Simulation summary

According to HSE, Ga3SbN2 in Cmc21 has a density of 6.381 g/cm³, a mean distance to the nearest neighbour of 2.095 Å, a lattice constant a of 10.72 Å, a lattice constant b of 6.086 Å, a lattice constant c of 5.726 Å and a mean distance from the Sb site to its 4 nearest neighbours of 2.604 Å.